crystal  symmetry  theory  result
GeSiO<sub>4</sub>  I4<sub>1</sub>md  DFT (r2SCAN)  calculated bandgap 3.81 eV
Ga<sub>5</sub>AlSb<sub>6</sub> (gallium aluminum antimonide)  Cm  DFT-PBEsol  mean atomic volume 28.7 Å3/atom